Sn2BiPCl2, sheet
functional: r²SCAN+SOC
formation energy: -0.36 eV per atom

Fe2CoPt (No. 99)
functional: PBE
net magnetic moment μ: 1.91 μB/atom

Fe3Co2Ni (No. 164)
functional: MACE-MPA-0 (machine-learned potential)
c44: 68.04 GPa

BaSrHfTiO6 (F-43m)
functional: PBEsol
cell volume per atom: 13.1 Å^3/atom